the gas-phase abstraction RhH(CO)4 + H → Rh(CO)4 + H2 by PW6B95-D3(BJ)//ωB97X-D3(BJ) (remark: the same calculation in ωB97M-V missed its lab check on transition metals' reaction enthalpies) => ΔH_rxn at 298 K -158.2 kJ/mol
an O vacancy in amorphous InGaZnO4, mean over 8 sites with 1 In + 1 Ga + 1 Zn around the O site, Fermi level at the conduction band minimum, against ½O2 by HSE06 hybrid DFT (remark: a learned potential made the glass; not checked against measurements; some of its traps are shallow in r2SCAN, and may ionise in a larger cell) => E_f (q = 0) 3.61 eV
B_Si substitutional defect at the (131) twin boundary in C54-type TiSi2, one solute atom per 0.73 nm², with a the shortest axis and c the longest by DFT (PBEsol) (remark: not checked against measurements) => Rice-Wang change in work of separation per solute atom, solute left in its as-cleaved position (negative if embrittling) 0.02 eV
SnCl4 on am-HfO2 with a surface OH concentration of 6.7×10¹⁴ cm⁻², coverage 0.84 per nm², intact by ωB97M-V//r2SCAN+rVV10 (remark: not checked against measurements; one small patch, and a learned potential made the glass) => binding energy to the surface (negative if bound) -2.18 eV
180° domain boundary on (10-10) in wurtzite Al0.917Gd0.083N, the zigzag inversion boundary IDB*, one random arrangement of 216 sites by r2SCAN+rVV10 => mean bond length d_av of Al away from the domain wall 1.903 Å, mean bond length d_av of Gd away from the domain wall 2.212 Å, mean bond length d_av of Al in the domain-wall layer 1.897 Å, mean bond length d_av of Gd in the domain-wall layer 2.275 Å
iPrOH adsorbed on bare Rh(111), coverage 1.01 per nm², intact by vdW-DF2 (remark: the same calculation in r2SCAN+rVV10 missed its lab check) => binding energy to the surface (negative if bound) -0.63 eV
alpha-quartz SiO2 in P3221, C on Si's site next to interstitial K, charge +1, C1 symmetry, atom: the defect's C, with 4 O and 1 K as neighbours by r2SCAN meta-GGA (remark: may depend on the cell's size and k-points) => largest principal self-force constant with all other atoms frozen 48.6 eV/Å², middle eigenvalue of the on-site force-constant matrix with all other atoms held fixed 37.3 eV/Å², lowest eigenvalue of the single-atom Hessian (all other atoms frozen) 29.2 eV/Å²
dissociative attachment process e + FeO(OH)2 → O + Fe(OH)2⁻ in the gas phase by ωB97M-V//ωB97X-D3(BJ) (remark: not checked against measurements; unsure, as CCSD(T) disagrees) => thermodynamic energy threshold E_thr at 0 K 1.41 eV